First-principles data

With G0W0@ωB97X-D3(BJ)//ωB97X-D3(BJ), we obtain for gaseous Mg(NEtMe)2 (name: bis(ethylmethylamido)magnesium) (remark: not checked against measurements) a BE of occupied level 8 (levels counted from the highest, degeneracies grouped) of 14.1 eV, a BE of occupied level 9 (levels counted from the highest, degeneracies grouped) of 14.7 eV, a BE of occupied level 10 (levels counted from the highest, degeneracies grouped) of 15.5 eV, a BE of occupied level 11 (levels counted from the highest, degeneracies grouped) of 15.9 eV, a BE of occupied level 12 (levels counted from the highest, degeneracies grouped) of 19.1 eV and a BE of occupied level 13 (levels counted from the highest, degeneracies grouped) of 21.1 eV. Calculations on gaseous SnCl3(OtBu) (name: (tert-butoxo)trichlorotin) with G0W0@ωB97X-D3(BJ)//ωB97X-D3(BJ) (remark: not checked against measurements) yield a BE of occupied level 8 (levels counted from the highest, degeneracies grouped) of 13.6 eV, a BE of occupied level 9 (levels counted from the highest, degeneracies grouped) of 13.9 eV, a BE of occupied level 10 (levels counted from the highest, degeneracies grouped) of 14.5 eV, a BE of occupied level 11 (levels counted from the highest, degeneracies grouped) of 14.6 eV, a BE of occupied level 12 (levels counted from the highest, degeneracies grouped) of 15.9 eV and a BE of occupied level 13 (levels counted from the highest, degeneracies grouped) of 16.2 eV. Calculations on gaseous ZnMe(OEt) (name: ethoxo(methyl)zinc) with G0W0@ωB97X-D3(BJ)//ωB97X-D3(BJ) (remark: not checked against measurements) yield a BE of occupied level 8 (levels counted from the highest, degeneracies grouped) of 14.0 eV, a BE of occupied level 9 (levels counted from the highest, degeneracies grouped) of 15.0 eV, a BE of occupied level 10 (levels counted from the highest, degeneracies grouped) of 15.8 eV, a BE of occupied level 11 (levels counted from the highest, degeneracies grouped) of 17.0 eV, a BE of occupied level 12 (levels counted from the highest, degeneracies grouped) of 17.1 eV and a BE of occupied level 13 (levels counted from the highest, degeneracies grouped) of 17.2 eV. With G0W0@ωB97X-D3(BJ)//ωB97X-D3(BJ), we obtain for gaseous SnCl3(NCO) (name: trichloro(isocyanato)tin) (remark: not checked against measurements) a BE of occupied level 8 (levels counted from the highest, degeneracies grouped) of 17.8 eV, a BE of occupied level 9 (levels counted from the highest, degeneracies grouped) of 19.3 eV, a BE of occupied level 10 (levels counted from the highest, degeneracies grouped) of 25.6 eV, a BE of occupied level 11 (levels counted from the highest, degeneracies grouped) of 26.3 eV, a BE of occupied level 12 (levels counted from the highest, degeneracies grouped) of 29.3 eV and a BE of occupied level 13 (levels counted from the highest, degeneracies grouped) of 34.5 eV. With G0W0@ωB97X-D3(BJ)//ωB97X-D3(BJ), we obtain for gaseous Ga(NCO)3 (name: tris(isocyanato)gallium) (remark: not checked against measurements) a BE of occupied level 8 (levels counted from the highest, degeneracies grouped) of 18.2 eV, a BE of occupied level 9 (levels counted from the highest, degeneracies grouped) of 20.0 eV, a BE of occupied level 10 (levels counted from the highest, degeneracies grouped) of 28.1 eV, a BE of occupied level 11 (levels counted from the highest, degeneracies grouped) of 28.4 eV, a BE of occupied level 12 (levels counted from the highest, degeneracies grouped) of 29.5 eV and a BE of occupied level 13 (levels counted from the highest, degeneracies grouped) of 34.4 eV. With G0W0@ωB97X-D3(BJ)//ωB97X-D3(BJ), we obtain for gaseous InCpMe2 (name: (cyclopentadienyl)dimethylindium) (remark: not checked against measurements) a BE of occupied level 8 (levels counted from the highest, degeneracies grouped) of 17.0 eV, a BE of occupied level 9 (levels counted from the highest, degeneracies grouped) of 17.6 eV, a BE of occupied level 10 (levels counted from the highest, degeneracies grouped) of 21.5 eV, a BE of occupied level 11 (levels counted from the highest, degeneracies grouped) of 21.9 eV, a BE of occupied level 12 (levels counted from the highest, degeneracies grouped) of 23.9 eV and a BE of occupied level 13 (levels counted from the highest, degeneracies grouped) of 24.0 eV. With G0W0@ωB97X-D3(BJ)//ωB97X-D3(BJ), we obtain for gaseous InO(OH) (name: hydroxooxoindium) (remark: not checked against measurements) a BE of occupied level 8 (levels counted from the highest, degeneracies grouped) of 27.6 eV and a BE of occupied level 9 (levels counted from the highest, degeneracies grouped) of 31.4 eV. Calculations on gaseous InMe2(OPh) (name: dimethyl(phenoxo)indium) with G0W0@ωB97X-D3(BJ)//ωB97X-D3(BJ) (remark: not checked against measurements) yield a BE of occupied level 8 (levels counted from the highest, degeneracies grouped) of 13.4 eV, a BE of occupied level 9 (levels counted from the highest, degeneracies grouped) of 14.1 eV, a BE of occupied level 10 (levels counted from the highest, degeneracies grouped) of 14.4 eV, a BE of occupied level 11 (levels counted from the highest, degeneracies grouped) of 15.0 eV, a BE of occupied level 12 (levels counted from the highest, degeneracies grouped) of 15.6 eV and a BE of occupied level 13 (levels counted from the highest, degeneracies grouped) of 16.7 eV. With G0W0@ωB97X-D3(BJ)//ωB97X-D3(BJ), we obtain for gaseous SnCl2(OMe2) (name: dichloro(dimethyl ether)tin) (remark: not checked against measurements) a BE of occupied level 8 (levels counted from the highest, degeneracies grouped) of 13.6 eV, a BE of occupied level 9 (levels counted from the highest, degeneracies grouped) of 14.7 eV, a BE of occupied level 10 (levels counted from the highest, degeneracies grouped) of 15.2 eV, a BE of occupied level 11 (levels counted from the highest, degeneracies grouped) of 15.3 eV, a BE of occupied level 12 (levels counted from the highest, degeneracies grouped) of 17.4 eV and a BE of occupied level 13 (levels counted from the highest, degeneracies grouped) of 17.5 eV. With G0W0@ωB97X-D3(BJ)//ωB97X-D3(BJ), we obtain for gaseous ZnCl(dmp) (name: chloro(3-dimethylaminopropyl)zinc) (remark: not checked against measurements) a BE of occupied level 8 (levels counted from the highest, degeneracies grouped) of 13.3 eV, a BE of occupied level 9 (levels counted from the highest, degeneracies grouped) of 13.9 eV, a BE of occupied level 10 (levels counted from the highest, degeneracies grouped) of 14.7 eV, a BE of occupied level 11 (levels counted from the highest, degeneracies grouped) of 14.7 eV, a BE of occupied level 12 (levels counted from the highest, degeneracies grouped) of 15.2 eV and a BE of occupied level 13 (levels counted from the highest, degeneracies grouped) of 16.0 eV. With G0W0@ωB97X-D3(BJ)//ωB97X-D3(BJ), we obtain for gaseous Sn(NEtMe)4 (name: tetrakis(ethylmethylamido)tin) (remark: not checked against measurements) a BE of occupied level 8 (levels counted from the highest, degeneracies grouped) of 12.4 eV, a BE of occupied level 9 (levels counted from the highest, degeneracies grouped) of 12.8 eV, a BE of occupied level 10 (levels counted from the highest, degeneracies grouped) of 13.3 eV, a BE of occupied level 11 (levels counted from the highest, degeneracies grouped) of 13.7 eV, a BE of occupied level 12 (levels counted from the highest, degeneracies grouped) of 14.1 eV and a BE of occupied level 13 (levels counted from the highest, degeneracies grouped) of 14.5 eV. With G0W0@ωB97X-D3(BJ)//ωB97X-D3(BJ), we obtain for gaseous In(OMe) (name: methoxoindium) (remark: not checked against measurements) a BE of occupied level 8 (levels counted from the highest, degeneracies grouped) of 24.3 eV and a BE of occupied level 9 (levels counted from the highest, degeneracies grouped) of 29.2 eV. With G0W0@ωB97X-D3(BJ)//ωB97X-D3(BJ), we obtain for gaseous GaF3(py) (name: trifluoro(pyridine)gallium) (remark: not checked against measurements) a BE of occupied level 8 (levels counted from the highest, degeneracies grouped) of 14.6 eV, a BE of occupied level 9 (levels counted from the highest, degeneracies grouped) of 15.5 eV, a BE of occupied level 10 (levels counted from the highest, degeneracies grouped) of 15.6 eV, a BE of occupied level 11 (levels counted from the highest, degeneracies grouped) of 16.4 eV, a BE of occupied level 12 (levels counted from the highest, degeneracies grouped) of 16.9 eV and a BE of occupied level 13 (levels counted from the highest, degeneracies grouped) of 17.6 eV. Calculations on gaseous PH2(NHMe) (name: (methylamino)phosphine) with G0W0@ωB97X-D3(BJ)//ωB97X-D3(BJ) (remark: not checked against measurements) yield a BE of occupied level 8 (levels counted from the highest, degeneracies grouped) of 20.1 eV, a BE of occupied level 9 (levels counted from the highest, degeneracies grouped) of 22.5 eV and a BE of occupied level 10 (levels counted from the highest, degeneracies grouped) of 28.0 eV. Calculations on gaseous GaMe3(NCMe) (name: (acetonitrile)trimethylgallium) with G0W0@ωB97X-D3(BJ)//ωB97X-D3(BJ) (remark: not checked against measurements) yield a BE of occupied level 8 (levels counted from the highest, degeneracies grouped) of 18.4 eV, a BE of occupied level 9 (levels counted from the highest, degeneracies grouped) of 20.7 eV, a BE of occupied level 10 (levels counted from the highest, degeneracies grouped) of 21.2 eV, a BE of occupied level 11 (levels counted from the highest, degeneracies grouped) of 24.1 eV, a BE of occupied level 12 (levels counted from the highest, degeneracies grouped) of 25.9 eV and a BE of occupied level 13 (levels counted from the highest, degeneracies grouped) of 29.8 eV. Calculations on gaseous TeMe(NiPr2) (name: (diisopropylamido)(methyl)tellurium) with G0W0@ωB97X-D3(BJ)//ωB97X-D3(BJ) (remark: not checked against measurements) yield a BE of occupied level 8 (levels counted from the highest, degeneracies grouped) of 12.7 eV, a BE of occupied level 9 (levels counted from the highest, degeneracies grouped) of 13.2 eV, a BE of occupied level 10 (levels counted from the highest, degeneracies grouped) of 13.6 eV, a BE of occupied level 11 (levels counted from the highest, degeneracies grouped) of 14.3 eV, a BE of occupied level 12 (levels counted from the highest, degeneracies grouped) of 14.8 eV and a BE of occupied level 13 (levels counted from the highest, degeneracies grouped) of 15.7 eV. Calculations on gaseous H3PO4 (name: phosphoric acid) with G0W0@ωB97X-D3(BJ)//ωB97X-D3(BJ) (remark: not checked against measurements) yield a BE of occupied level 8 (levels counted from the highest, degeneracies grouped) of 22.3 eV, a BE of occupied level 9 (levels counted from the highest, degeneracies grouped) of 30.3 eV, a BE of occupied level 10 (levels counted from the highest, degeneracies grouped) of 33.0 eV and a BE of occupied level 11 (levels counted from the highest, degeneracies grouped) of 34.7 eV.